Computed values

Formula	Space group	System	Theory	Average DOS within approximately ±0.4 eV of the Fermi level [states/eV per atom]
InPd2	Pnma	-	GGA-PBEsol	0.410
TaWMo5	I4mm	neutral Mo vacancy (site 4 of 5), 35-atom cell	r2SCAN+SOC	0.553
AlInBSb3	Imm2	neutral V_Al defect, 30-atom cell	r2SCAN+SOC	0.237
Sn3Ti2Se10	P-1	Te_Se defect (site 2 of 5), 1 in 20	r2SCAN+D3(BJ)	0.226